{"compound": "A15 Nb3Sn", "space_group": "Pm-3n", "system": "Al substituting for Sn, 1 in 8", "method": "r²SCAN", "unit-cell parameter a [Å]": 5.287, "average distance from the impurity site to the 12 nearest atoms [Å]": 2.885, "relative change in volume per atom [%]": -0.814}
{"compound": "calcium monosilicide", "system": "(001)-cut slab, thickness ≈ 10 Å, Sr substituted for the outermost Ca", "method": "GGA-PBEsol", "electron work function [eV]": 2.82}
{"compound": "AuC4IrRb4", "space_group": "P-3m1, trigonal", "system": "(11-20)-oriented surface, thickness t = 8.3 Å", "method": "GGA-PBE", "surface energy per unit area [J m-2]": 0.31}
{"compound": "AgLiO6Ta2", "space_group": "R3, rhombohedral", "system": "neutral Ta vacancy (V_Ta) (site 1 of 2), supercell of 40 atoms", "method": "GGA-PBEsol", "mean outward relaxation of the nearest neighbours around the defect [Å]": 0.156, "maximum host-atom displacement [Å]": 0.923}
{"compound": "GePt8Si3", "space_group": "C2/m, monoclinic", "system": "neutral Si vacancy (V_Si) (site 2 of 2), supercell of 24 atoms", "method": "r²SCAN", "mean outward relaxation of the nearest neighbours around the defect [Å]": -0.032, "maximum host-atom displacement [Å]": 0.040}
{"compound": "Al2Ru", "space_group": "P4/mmm, tetragonal", "system": "Ge atom occupying an Al lattice site (Ge_Al), sublattice concentration 1/16", "method": "GGA-PBEsol", "substitution energy E_sub [eV]": 0.50}
{"compound": "Cl2Li5N", "space_group": "R-3m, rhombohedral", "system": "(11-20)-oriented surface, thickness t = 9.0 Å", "method": "HSE", "valence band maximum below the vacuum level [eV]": 4.13}
{"compound": "rock-salt ThN", "space_group": "Fm-3m", "system": "Br substituting for N, 1 in 16", "method": "r²SCAN", "remark": "doubtful", "substitution energy E_sub [eV]": 3.12}